Q: What does r2SCAN+rVV10 give for PdPtBi₆ (space group R3̄)?
A: The real part ε1 of the complex permittivity for 633 nm light is -21 and the ε″(633 nm) is 23.

Task: estimate the DFT-r2SCAN result for Dy₂Al₃Si₂ (space group C2/m).
Answer: real part ε1 of the complex permittivity for 633 nm light 4.9 and ε″(633 nm) 28

Q: What does DFT-r2SCAN give for Ag₂Ga₁₃ (space group R3̄m)?
A: The real part ε1 of the complex permittivity for 633 nm light is -22 and the ε″(633 nm) is 40.

Task: estimate the DFT-r2SCAN result for TaPt12Al3 (space group P4/mmm).
Answer: real part ε1 of the complex permittivity for 633 nm light 13 and ε″(633 nm) 38

Task: estimate the DFT-r2SCAN result for La₄PdIn₁₂ (space group Im3̄m).
Answer: real part ε1 of the complex permittivity for 633 nm light -15 and ε″(633 nm) 25

Task: estimate the DFT-r2SCAN result for monoclinic Ce₃Al.
Answer: real part ε1 of the complex permittivity for 633 nm light -5.0 and ε″(633 nm) 28

Q: What does DFT-r2SCAN give for Zr3Pt3In2Al (space group Amm2)?
A: The real part ε1 of the complex permittivity for 633 nm light is 9.3 and the ε″(633 nm) is 32.

Q: What does DFT-r2SCAN give for Ca₃Ir₄Ga₇ (space group C2/m)?
A: The real part ε1 of the complex permittivity for 633 nm light is -7.3 and the ε″(633 nm) is 18.